According to DD-RSH-CAM, a substitutional palladium impurity at the gallium site in AlGaSb₂ (space group P-4m2, no. 115) (an ordered alloy) (remark: this charge state isn't settled) has a distance from the Pd atom to its nearest neighbour, Sb (charge +1) of 2.56 Å and a displacement of the Pd atom from the lattice site (charge +1) of 0.17 Å.